Computed values

AgInZrSe3 [P21/m] was studied in r2SCAN+rVV10, where its C46 equals 2.6 GPa.

Within HSE, SnAg2BaTeS3 [P1] is found to have a theoretical bandgap of 1.31 eV.

Zr2ON2 [I4/mmm] was studied in r²SCAN, where its VB1–VB2 splitting equals 1.27 eV.

As3Se4 [C2/m] was studied in r2SCAN+rVV10, where its Drude plasma frequency equals 3.09 eV, its root-mean-square Fermi velocity equals 6.08 ×10⁵ m/s, its interconnect figure of merit ρλ equals 33.8 ×10⁻¹⁶ Ω m², its lowest free-carrier plasma energy equals 1.64 eV, its ħω_p (max) equals 4.04 eV and its figure of merit ρλ along the optimal transport axis equals 20.7 ×10⁻¹⁶ Ω m².